First-principles data

- tetragonal Sr-Ir-Au-Sn compound Sr2Ir3AuSn4 (space group P-4m2): r²SCAN mean atoms-in-molecules (AIM) charge on Sr 1.44 e, mean atoms-in-molecules (AIM) charge on Ir -1.34 e, mean atoms-in-molecules (AIM) charge on Au -0.82 e, mean atoms-in-molecules (AIM) charge on Sn 0.49 e
- monoclinic Nb3TeS (space group P21/m): r²SCAN mean atoms-in-molecules (AIM) charge on Nb 0.66 e, mean atoms-in-molecules (AIM) charge on Te -0.82 e, mean atoms-in-molecules (AIM) charge on S -1.16 e
- Mg11Ni4Sn9 (space group Cmmm): r²SCAN mean atoms-in-molecules (AIM) charge on Mg 1.52 e, mean atoms-in-molecules (AIM) charge on Ni -1.50 e, mean atoms-in-molecules (AIM) charge on Sn -1.20 e
- monoclinic La4AsSeS2 (space group P2/m): r2SCAN+rVV10 mean atoms-in-molecules (AIM) charge on La 1.59 e, mean atoms-in-molecules (AIM) charge on As -1.79 e, mean atoms-in-molecules (AIM) charge on Se -1.46 e, mean atoms-in-molecules (AIM) charge on S -1.56 e